We ran r2SCAN+rVV10 on a substrate-free HfO<sub>2</sub> film with a thickness of 7 cation layers, cut parallel to the (011) plane of the polar Pca21 crystal (polar axis ∥ c, adsorbate-free) (remark: not checked against measurements) and found that its bulk energy of the parent phase with respect to monoclinic P21/c bulk is 44.8 meV per cation.
When a free-standing (001) film of 3 cation layers cut from polar orthorhombic (Pca21) Hf0.5Zr0.5O2 (polar axis c, Hf and Zr in alternate planes, bare) is calculated with one-shot HSE06 on r2SCAN+rVV10 orbitals and geometries (remark: not checked against measurements), the bulk energy of the parent phase with respect to monoclinic P21/c bulk is 66.7 meV per cation.
We ran LDA on r2SCAN+rVV10 geometries on a substrate-free ZrO<sub>2</sub> film with a thickness of 4 cation layers, cut parallel to the (001) plane of the polar Pca21 crystal (polar axis along c, 1×2 supercell, 1 O²⁻ transferred from the negative to the positive surface per 53 Å²) (remark: not checked against measurements) and found that its bulk energy of the parent phase with respect to monoclinic P21/c bulk is 40.1 meV per cation.